crystal; space group; method; E_form [eV/atom]; expt.
Nb2Ta4Ba5CsO18; Pmmm, orthorhombic; DFT-r2SCAN; -3.08; -
V2O5; Cc, monoclinic; r²SCAN+D4; -2.49; V2O5 (Pmmn): formation enthalpy = -373 kcal/mol (298 K)